First-principles data

* Pb5Se4Te(11-20) surface (R-3m, rhombohedral), 8.7 Å thin film: PBEsol mean distance to the nearest neighbour 2.876 Å, distance between the film's outermost nuclei 7.011 Å, shortest distance between two atoms 2.850 Å
* WRh3(0001) surface (P6_3/mmc, hexagonal), 4.3 Å thin film: PBEsol mean distance to the nearest neighbour 2.511 Å, distance between the film's outermost nuclei 2.146 Å, shortest distance between two atoms 2.511 Å
* MnP(100) surface (Pnma, orthorhombic), 10.3 Å thin film: PBEsol mean distance to the nearest neighbour 2.260 Å, distance between the film's outermost nuclei 9.570 Å, shortest distance between two atoms 2.248 Å
* Ga4AlPAs4(100) surface (I-4m2, tetragonal), 6.0 Å thin film: PBEsol mean distance to the nearest neighbour 2.416 Å, distance between the film's outermost nuclei 4.511 Å, shortest distance between two atoms 2.355 Å